Calculated properties

Crystal & Space group & Case & Method & Remark & Result & observed \\
\hline
Ir2HgGa & Pm-3m & - & DFT-PBEsol & - & energy of formation 0.07 eV/atom & - \\
ZrRuCoGa & P42/mmc & - & DFT (r2SCAN) & - & theoretical band gap 0.00 eV & - \\
trigonal InTe₂ & P3̄m1, trigonal & biaxial ε∥ = -1%, (101̄0) plane & DFT (r2SCAN) & - & lattice constant c 5.567 Å; density 6.752 g/cm³; mean distance to the nearest neighbour 2.987 Å; shortest distance from Te to its first shell of neighbours 2.987 Å; longest distance from Te to its first shell of neighbours 3.419 Å; strain normal to the (10-10) plane 0.949 % & - \\
orthorhombic carbon monoxide (CO) & Pnma, orthorhombic & at 0.5 gigapascals & DD-r2SCANH & - & theoretical band gap 11.41 eV & - \\
tetragonal Mg₂Hg₃Te₅ & I4̄m2, tetragonal & biaxial ε∥ = -0.8%, (001) plane & hybrid DFT (HSE06) & - & strain normal to the (001) plane 1.048 % & - \\
MgCd3STe3 & P3m1 & - & DFT (r2SCAN) & - & hole mass (harmonic mean over directions) 0.308 m_e & - \\
Ti6CSe2 & C2/m & - & DFT (r2SCAN) & - & energy of formation -0.88 eV/atom & - \\
hexagonal SrHOF & P6₃mc, hexagonal & shear strain of +3% between the [11̄00] and [112̄0] directions & HSE06+BSE & - & binding energy of the lowest direct exciton 1.222 eV; energy of the lowest bright exciton 5.376 eV; refractive index at 589 nm with excitons 1.655 & - \\
rhombohedral Na₂MnTeO₆ & R3, rhombohedral & ISPIN = 1 & TM & doubtful: it includes the strain energy of another functional's geometry & energy relative to the ferromagnetic start 1843 meV per Mn atom & - \\
cubic BaSrZrTiO₆ & F4̄3m, cubic & +1.5% [001] uniaxial strain & hybrid DFT (HSE06) & - & theoretical smallest direct gap 3.822 eV & - \\
akimotoite (magnesium metasilicate) & R3̄, rhombohedral & - & DFT (LDA) & - & onset of strong absorption (10 per μm) 7.080 eV; reflectance at 589 nm 8.295 %; refractive index at 589 nm 1.809; extinction coefficient at 589 nm 0.000; refractive index at 193 nm 2.138; extinction coefficient at 193 nm 0.059 & MgSiO3 (enstatite): refractive index 1.65 (approximate average index) \\
C3H3BrN2O3 & P21/m & +1% biaxial strain in the (100) plane & r2SCAN+D3(BJ) & - & mean electron mass 4.50 m_e & - \\
tetragonal U₂Rh₂Sn & P4/mbm, tetragonal & - & DFT (LDA) & - & net moment 0.40 μB/atom & - \\
orthorhombic Ba₃Si₂Ge₂ & Immm, orthorhombic & - & DFT (r2SCAN) & - & volume 29.4 Å³/atom & - \\
triclinic KHSO₃ & P1̄, triclinic & - & DFT (LDA) & - & mean electron mass 1.46 m_e & - \\
tetragonal NbSbO₅ & P4/nmm, tetragonal & cell parameters taken from NbVO₅ & DFT (r2SCAN) & - & mean distance to the nearest neighbour 1.831 Å; mean distance from the Sb site to its 4 nearest neighbours 1.847 Å & - \\